DFT results

Calculations on CdZnSSe (Pmm2) (+2% biaxial strain in the (010) plane, other dimensions held) with PBE (remark: doubtful) yield a mean clamped-ion dielectric constant of 7.116 and a long-wavelength index of refraction (isotropic average) of 2.668.